[r²SCAN+U+rVV10] Br2 I1 Ti1 (Amm2, #38): distance between the nearest titanium and bromine atoms = 2.58 Å, distance between the nearest titanium and iodine atoms = 2.80 Å
[r²SCAN] Ag3 Cu1 Sr3 (C2/m, #12): distance between the nearest copper and silver atoms = 2.60 Å, first-neighbor distance r(Ag–Ag) = 2.78 Å, distance between the nearest strontium and silver atoms = 3.20 Å, distance between the nearest strontium and copper atoms = 3.25 Å
[r²SCAN] Co1 Pd5 Se1 (P4/mmm, #123): distance between the nearest palladium and selenium atoms = 2.56 Å, distance between the nearest cobalt and palladium atoms = 2.73 Å, first-neighbor distance r(Pd–Pd) = 2.73 Å
[r²SCAN] LiDySe2 (R-3m): distance between the nearest lithium and selenium atoms = 2.84 Å, distance between the nearest dysprosium and selenium atoms = 2.85 Å
[r²SCAN] Pd1 Ru1 Sc6 (I4/mmm, #139): distance between the nearest scandium and palladium atoms = 2.80 Å, distance between the nearest scandium and ruthenium atoms = 2.80 Å, first-neighbor distance r(Sc–Sc) = 3.11 Å
[r²SCAN] C2 Li1 O6 Pr1 (C2/c, #15): distance between the nearest carbon and oxygen atoms = 1.27 Å, distance between the nearest lithium and oxygen atoms = 1.86 Å, distance between the nearest praseodymium and oxygen atoms = 2.49 Å
[r²SCAN] Ac1 Cr1 O6 Po1 (P-31c, #163): distance between the nearest chromium and oxygen atoms = 1.96 Å, distance between the nearest polonium and oxygen atoms = 2.08 Å, distance between the nearest actinium and oxygen atoms = 2.54 Å
[r²SCAN+rVV10] Cs2 Pa1 Sc2 Se6 (C2/m, #12): distance between the nearest scandium and selenium atoms = 2.73 Å, distance between the nearest protactinium and selenium atoms = 2.85 Å, distance between the nearest cesium and selenium atoms = 3.54 Å
[r²SCAN] Hf4VFe5 (P4/mmm): distance between the nearest vanadium and iron atoms = 2.59 Å, distance between the nearest hafnium and iron atoms = 2.70 Å
[r²SCAN+rVV10] Pa1 S5 Tl5 (C2/m, #12): distance between the nearest protactinium and sulfur atoms = 2.57 Å, distance between the nearest thallium and sulfur atoms = 2.92 Å
[r²SCAN] Cu3 O16 P4 Sn1 (Pm, #6): distance between the nearest phosphorus and oxygen atoms = 1.51 Å, distance between the nearest copper and oxygen atoms = 1.83 Å, distance between the nearest tin and oxygen atoms = 1.99 Å
[r²SCAN] Ga3 Ir4 Mg1 (P4/mmm, #123): distance between the nearest iridium and gallium atoms = 2.60 Å, distance between the nearest magnesium and iridium atoms = 2.65 Å
[r²SCAN] As2 Au4 Sr1 (P4_2/mnm, #136): distance between the nearest gold and arsenic atoms = 2.57 Å, distance between the nearest strontium and arsenic atoms = 3.15 Å
[r²SCAN] ErCdNpO6 (P42nm): distance between the nearest neptunium and oxygen atoms = 2.01 Å, distance between the nearest erbium and oxygen atoms = 2.20 Å, distance between the nearest cadmium and oxygen atoms = 2.26 Å
[r²SCAN+U] Ba3 Cu1 O9 Sb2 (Cc, #9): distance between the nearest antimony and oxygen atoms = 1.93 Å, distance between the nearest copper and oxygen atoms = 1.97 Å, distance between the nearest barium and oxygen atoms = 2.65 Å
[r²SCAN] Cs2 F8 Pb3 (C2/m, #12): distance between the nearest lead and fluorine atoms = 2.40 Å, distance between the nearest cesium and fluorine atoms = 2.95 Å